First-principles data

The F-H pair (F_{i}–H_{i}) in m-hafnia (charge -1, spin 1/2, about C1 symmetry, nucleus: Hf with 7 O at 2.04 to 2.25 Å, 3.52 Å from the atom with the most spin) was studied in PBEsol on HSE06 geometries (remark: hardly checked against measurements for such a metal; this charge is never the stable one; the orbital term is left out, and may be large; the isotropic part lacks core polarization), where its isotropic hyperfine coupling constant of ¹⁷⁷Hf equals 10.6 MHz and its ¹⁷⁷Hf anisotropic hyperfine parameter b (A∥ = a + 2b) equals -0.47 MHz.